First-principles data

orthorhombic SnHfO₂Se₂ (space group Cmmm), at 16 GPa / GGA-PBEsol (remark: doubtful) / density of states within about 0.2 eV of the Fermi level: 0.095 states/eV per atom
tetragonal Mn₃Se₂ (space group P4mm), +6.75% shear strain between [100] and [001] / GGA-PBE / magnetic moment: 1.16 μB per atom